Computed values

Cd3Zn12CoSe16 [I-43m] | r²SCAN | V/N: 24 A^3/atom
tetragonal MgCdZn2Te4 [I-42m, tetragonal] | r2SCAN+rVV10 | incompressibility: 46 GPa
Rb2KGdI6 [C2] | HSE06 | calculated lowest direct bandgap: 4.33 eV | calculated SOC-corrected band gap: 3.79 eV
chrysoberyl (beryllium aluminate) | a fit to the RPA's screening (on r2SCAN's bands) | inverse screening length: 1.50 Å⁻¹
rutile-type ruthenium(IV) oxide, neutral O vacancy defect, under oxygen-rich conditions | r²SCAN | defect formation enthalpy ΔHf: 4.0 eV
hexagonal DyCdIn [P-62m, hexagonal] | r²SCAN | modulus of rigidity (G): 44 GPa | elastic modulus: 109 GPa
rhombohedral MgCN2 (magnesium cyanamide) [R-3m, rhombohedral] | HSE06 | enthalpy of formation: -0.6 eV per atom; vs experimental value: formation enthalpy = -61 kcal/mol (298 K)
Heusler ScPd2In [Fm-3m, cubic] | r²SCAN | modulus of rigidity (G): 44 GPa | elastic modulus: 119 GPa